First-principles data

compound & symmetry & case & method & lowest optical phonon at the zone centre (negative if imaginary) [cm⁻¹] \\
\hline
Pt (platinum) & Cmcm & - & DFT (LDA) & -50.86 \\
zinc-blende beryllium sulfide & F$\bar{4}$3m & -1% isotropic strain within the (110) plane & hybrid DFT (HSE06) & 584.8 \\
InAl2GaBAs5 & Cm & +3% biaxial strain in the (001) plane & DFT (r2SCAN) & 59.95 \\
SrZn$_{2}$GaSi & I4mm & uniaxial [100] strain of +2.4%, laterally clamped & DFT-PBEsol & 72.17 \\
NbGe2 & I4/mmm & - & DFT (LDA) & 165.3 \\
HfAsN & P4/nmm & - & DFT (r2SCAN) & -212.8 \\
Ga$_{2}$Al$_{2}$N$_{3}$P & P3m1 & (0001) biaxial strain, ε$_{∥}$ = +1.6%, ε$_{⊥}$ = 0 & hybrid DFT (HSE06) & 80.43 \\
Pb2CGe & P63mc & - & DFT (r2SCAN) & 24.94 \\